Computed values

Rb2PtH6 (#225), cesium on the rubidium site, 1 in 16; hybrid DFT (HSE06); ΔE_sub: 0.1 eV
ZrPt2S2Te4 (#156), selenium on the sulfur site (site 2 of 2), 1 in 8; rev-vdW-DF2; ΔE_sub: -0.1 eV
MoNi5 (#216), iron on the molybdenum site, 1 in 4; DFT (PBEsol); ΔE_sub: 1.0 eV
K3SeO4F (#140), bromine on the fluorine site, 1 in 4; SevenNet-0 (machine-learned potential); ΔE_sub: 2.0 eV